DFT results

[DFT-PBEsol] trigonal GaBSb2 in P3m1, (11-20) surface plane, t_film = 6.0 Å (remark: doubtful): average DOS within approximately ±0.2 eV of the Fermi level = 0.199 states/eV per atom